DFT results

SnGe₄Pb (space group #4) / DFT-r2SCAN / ΔH_f 0.12 eV/atom
TiNbRu₂ (space group #123) / PET-OMat-S (machine-learned potential) / ΔH_f -0.46 eV/atom
CuAlS₂ (space group #38) / rev-vdW-DF2 / ΔH_f -0.61 eV/atom
Y₃GeF₅ (space group #189) / DFT-PBEsol / ΔH_f -3.06 eV/atom